DFT results

When a (010)-oriented surface of Zn12ScZrTi4O7N11 (space group Pc, monoclinic) is calculated with RPBE (remark: on (010), C next to Zr, H to O), the energy of CH4's fragments side by side in RPBE is 0.10 eV.